Within DFT (r2SCAN), rhombohedral Tl3AsSe3 (space group R3m) (P = 0.5 GPa) (remark: without LO-TO splitting) is found to have a highest phonon wavenumber at q = 0 (without LO–TO splitting) of 244 1/cm.

CsCl-type KH (space group Pm-3m) (-1.2% biaxial strain in the (001) plane) was studied in DFT-PBEsol (remark: without LO-TO splitting), where its highest phonon wavenumber at q = 0 (without LO–TO splitting) equals 450 1/cm.

Within SevenNet-l3i5 (machine-learned potential), tetragonal GdTeCl (space group P4/nmm) (remark: without LO-TO splitting) is found to have a highest phonon wavenumber at q = 0 (without LO–TO splitting) of 225 1/cm.

monoclinic CdHgS2 (space group C2) (+2.4% biaxial (010) strain at constant perpendicular cell length) was studied in DFT-PBEsol (remark: without LO-TO splitting), where its highest phonon wavenumber at q = 0 (without LO–TO splitting) equals 318 1/cm.

orthorhombic Ga2TaSbO8 (space group Cmmm) was studied in SevenNet-l3i5 (machine-learned potential) (remark: without LO-TO splitting), where its highest phonon wavenumber at q = 0 (without LO–TO splitting) equals 774 1/cm.

triclinic CuNb2S5O (space group P1) (+1.5% uniaxial deformation along [010]) was studied in PET-OMAD-S (machine-learned potential) (remark: without LO-TO splitting), where its highest phonon wavenumber at q = 0 (without LO–TO splitting) equals 633 1/cm.

Within hybrid DFT (HSE06), hexagonal Cr2AlB (space group P63/mmc) (+1.6% uniaxial deformation along [11-20]) (remark: without LO-TO splitting) is found to have a highest phonon wavenumber at q = 0 (without LO–TO splitting) of 750 1/cm.

Within N12, BeO2 (space group Pa-3) (remark: without LO-TO splitting) is found to have a highest phonon wavenumber at q = 0 (without LO–TO splitting) of 969 1/cm.

orthorhombic Cs2HgClBr3 (space group Immm) (+1% biaxial (100) strain at constant perpendicular cell length) was studied in DFT (r2SCAN) (remark: without LO-TO splitting), where its highest phonon wavenumber at q = 0 (without LO–TO splitting) equals 176 1/cm.

spinel CdIn2O4 (-1% uniaxial deformation along [001]) was studied in PBE0 (remark: without LO-TO splitting), where its highest phonon wavenumber at q = 0 (without LO–TO splitting) equals 614 1/cm.

InGaSb2 (space group P-4m2) (+1.8% shear strain between [110] and [001]) was studied in PET-MAD-S 1.6 (machine-learned potential) (remark: without LO-TO splitting), where its highest phonon wavenumber at q = 0 (without LO–TO splitting) equals 212 1/cm.

Within hybrid DFT (HSE06), trigonal In3Al3Sb2As4 (space group P3m1) (remark: without LO-TO splitting) is found to have a highest phonon wavenumber at q = 0 (without LO–TO splitting) of 371 1/cm.

cubic Cs2LiMoF6 (space group Fm-3m) was studied in CHGNet 0.3.0 (machine-learned potential) (remark: without LO-TO splitting), where its highest phonon wavenumber at q = 0 (without LO–TO splitting) equals 495 1/cm.

Within DFT (r2SCAN), B2NP (space group I-42d) (remark: without LO-TO splitting) is found to have a highest phonon wavenumber at q = 0 (without LO–TO splitting) of 930 1/cm.

Within DFT (r2SCAN), monoclinic AlGaSb2O8 (space group P2) (biaxially strained by -1% in the (001) plane) (remark: without LO-TO splitting) is found to have a highest phonon wavenumber at q = 0 (without LO–TO splitting) of 809 1/cm.

Within EAM (force field), Ti2WNi (space group Fm-3m) (+1.5% uniaxial strain along [001]) (remark: without LO-TO splitting) is found to have a highest phonon wavenumber at q = 0 (without LO–TO splitting) of 250 1/cm.

tetragonal Pt3Ni2Cd (space group P4/mmm) was studied in DFT (r2SCAN) (remark: doubtful; without LO-TO splitting), where its highest phonon wavenumber at q = 0 (without LO–TO splitting) equals 238 1/cm.

Within PET-OMat-S (machine-learned potential), hexagonal MgCuGa (space group P-62m) (remark: without LO-TO splitting) is found to have a highest phonon wavenumber at q = 0 (without LO–TO splitting) of 227 1/cm.

tetragonal CsAcF4 (space group P4/mmm) (+1% uniaxial deformation along [001]) was studied in DFT (r2SCAN) (remark: without LO-TO splitting), where its highest phonon wavenumber at q = 0 (without LO–TO splitting) equals 348 1/cm.

trigonal B3PAsSb (space group P3m1) was studied in DFT-PBEsol (remark: without LO-TO splitting), where its highest phonon wavenumber at q = 0 (without LO–TO splitting) equals 778 1/cm.

tetragonal HfTi4VN6 (space group P4/mmm) was studied in PET-OMAD-S (machine-learned potential) (remark: without LO-TO splitting), where its highest phonon wavenumber at q = 0 (without LO–TO splitting) equals 645 1/cm.

Within rVV10, monoclinic Ge3S5Se (space group Cm) (+3% biaxial (001) strain at constant perpendicular cell length) (remark: without LO-TO splitting) is found to have a highest phonon wavenumber at q = 0 (without LO–TO splitting) of 340 1/cm.

Within DFT-PBEsol, hexagonal LiCaP (space group P-62m) (remark: without LO-TO splitting) is found to have a highest phonon wavenumber at q = 0 (without LO–TO splitting) of 398 1/cm.

tetragonal MgLaPd2Al (space group I-4m2) was studied in DFT-PBEsol (remark: without LO-TO splitting), where its highest phonon wavenumber at q = 0 (without LO–TO splitting) equals 310 1/cm.

orthorhombic CaMgC4 (space group Cmmm) was studied in DFT-PBEsol (remark: without LO-TO splitting), where its highest phonon wavenumber at q = 0 (without LO–TO splitting) equals 1947 1/cm.

hexagonal CuF3 (space group P6322) (biaxially strained by -1% in the (10-10) plane) was studied in DFT-PBEsol (remark: without LO-TO splitting), where its highest phonon wavenumber at q = 0 (without LO–TO splitting) equals 526 1/cm.

tetragonal SrCa2NAs (space group P4/mmm) was studied in GAM (remark: without LO-TO splitting), where its highest phonon wavenumber at q = 0 (without LO–TO splitting) equals 306 1/cm.

Within hybrid DFT (HSE06), CdZnTe2 (space group Pmm2) (remark: without LO-TO splitting) is found to have a highest phonon wavenumber at q = 0 (without LO–TO splitting) of 189 1/cm.

tetragonal MgCdZn2S4 (space group P-42m) (biaxially strained by +1% in the (001) plane) was studied in hybrid DFT (HSE06) (remark: without LO-TO splitting), where its highest phonon wavenumber at q = 0 (without LO–TO splitting) equals 346 1/cm.

Within DFT-PBEsol, monoclinic VBiO5 (space group C2/c) (biaxially strained by -0.75% in the (001) plane) (remark: without LO-TO splitting) is found to have a highest phonon wavenumber at q = 0 (without LO–TO splitting) of 883 1/cm.

Within DFT (r2SCAN), monoclinic Ag2ZnGeSeTe3 (space group Cm) (using the Ag2CdGeSeTe3 cell parameters) (remark: without LO-TO splitting) is found to have a highest phonon wavenumber at q = 0 (without LO–TO splitting) of 220 1/cm.

Within hybrid DFT (HSE06), monoclinic Al2In2PAsSb2 (space group Cm) (remark: without LO-TO splitting) is found to have a highest phonon wavenumber at q = 0 (without LO–TO splitting) of 355 1/cm.